First-principles data

Calculations on RaLi2SiSe4 [I-42m, No. 121] with PBEsol yield an elastic constant C13 of 24.95 GPa, an elastic constant C33 of 48.35 GPa, an elastic constant C44 of 16.00 GPa, a Hill-averaged Poisson ratio of 0.294, a polycrystalline P-wave velocity of 3.562 km s⁻¹ and a S-wave velocity of the polycrystalline material of 1.923 km s⁻¹.

Calculations on Ba5Se4Te [I4/m, No. 87] with LDA yield a mean atomic volume of 35.3 Å^3/atom.

Calculations on AlInPSb [P3m1, No. 156] with PBEsol yield a bulk modulus B of 59 GPa.

With SevenNet-0 (machine-learned potential), we obtain for YCu3B2 [P6/mmm] a formation enthalpy of -0.06 eV/atom.

Calculations on WLiAgO4 [I-4, No. 82] with HSE06 yield a theoretical smallest direct gap of 5.003 eV.

Calculations on Au4SrSb4 [I4/m, No. 87] (with the lattice vectors of SrAu4Bi4) with HSE06 yield a DOS within ~0.2 eV of EF of 0.319 states/eV per atom.

Calculations on Co8W3Mn [P-4m2, No. 115] with r²SCAN yield a ρ_calc of 12.25 g cm⁻³, a nearest-neighbor distance averaged over all atoms of 2.461 Å, a lattice parameter a of 4.691 Å, a cell parameter along the c axis of 6.638 Å and an average Mn-site bond length (16 nearest neighbors) of 2.781 Å.

Calculations on BiSF [P63mc, No. 186] (with the lattice vectors of BiSeF) with optB88-vdW yield a bulk modulus B of 20 GPa.

With r²SCAN, we obtain for AlPd6Ta [P4/mmm, No. 123] (-1% axial strain in the [001] direction) a ⟨ε⊥⟩ of 0.352 %.

With r²SCAN, we obtain for Cr8Ta [I4/mmm, No. 139] a lattice parameter a of 8.656 Å, a cell parameter along the c axis of 2.886 Å, a ρ_calc of 9.168 g cm⁻³, a nearest-neighbor distance averaged over all atoms of 2.415 Å, a distance from tantalum to the closest atom in its first coordination shell of 2.579 Å and a maximum distance from Ta to its first-shell neighbors of 2.931 Å.

With HISS, we obtain for CaH2S2 [P-3m1] a theoretical smallest direct gap of 5.518 eV.

Calculations on Sc2InAlN4 [P4mm] with r²SCAN yield a theoretical smallest direct gap of 0.817 eV.